{"compound": "LaAs₃S₆", "space_group": "P2₁/m, No. 11", "method": "r2SCAN+rVV10", "valence-band separation Ev1 − Ev2 [eV]": 0.02}
{"compound": "C₁₅H₁₅NO₄S", "space_group": "P-1, No. 2", "method": "r2SCAN+rVV10", "valence-band separation Ev1 − Ev2 [eV]": 0.12}
{"compound": "NdSBr", "space_group": "P2₁/c, No. 14", "method": "r2SCAN+rVV10", "valence-band separation Ev1 − Ev2 [eV]": 0.00}
{"compound": "C₆H₉F₆NdO₉", "space_group": "P-1, No. 2", "method": "r2SCAN+rVV10", "valence-band separation Ev1 − Ev2 [eV]": 0.00}
{"compound": "C₈H₁₄O₂N₂", "space_group": "P-1, No. 2", "method": "r2SCAN+rVV10", "valence-band separation Ev1 − Ev2 [eV]": 0.29}
{"compound": "formic acid (CH₂O₂)", "space_group": "Pna2₁, No. 33", "method": "r2SCAN+rVV10", "valence-band separation Ev1 − Ev2 [eV]": 0.00}
{"compound": "CsLi₂BaCl₅", "space_group": "P4/mmm, No. 123", "method": "r2SCAN+rVV10", "valence-band separation Ev1 − Ev2 [eV]": 0.00}
{"compound": "Cs2Al2O(AsO4)2", "space_group": "P-1", "method": "DFT (r2SCAN)", "valence-band separation Ev1 − Ev2 [eV]": 0.01}
{"compound": "C₁₂H₁₄I₂N₂", "space_group": "P2₁/c, No. 14", "method": "r2SCAN+rVV10", "valence-band separation Ev1 − Ev2 [eV]": 0.00}
{"compound": "BaMg₂CrN₄", "space_group": "Pmn2₁, No. 31", "method": "DFT (r2SCAN)", "valence-band separation Ev1 − Ev2 [eV]": 0.04}
{"compound": "α-potassium bifluoride", "method": "DFT (r2SCAN)", "valence-band separation Ev1 − Ev2 [eV]": 0.02}
{"compound": "PrSBr", "space_group": "P2₁/c, No. 14", "method": "r2SCAN+rVV10", "valence-band separation Ev1 − Ev2 [eV]": 0.00}
{"compound": "KTl₂BS₃", "space_group": "P2₁/m, No. 11", "method": "r2SCAN+rVV10", "valence-band separation Ev1 − Ev2 [eV]": 0.39}
{"compound": "Fr₂LaAgBr₆", "space_group": "Fm-3m, No. 225", "method": "r2SCAN+rVV10", "valence-band separation Ev1 − Ev2 [eV]": 0.00}
{"compound": "PrNdCl₃", "space_group": "C2/m, No. 12", "method": "r2SCAN+rVV10", "valence-band separation Ev1 − Ev2 [eV]": 0.29}
{"compound": "CaSb₄Te₇", "space_group": "P-3m1, No. 164", "method": "r2SCAN+rVV10", "valence-band separation Ev1 − Ev2 [eV]": 0.19}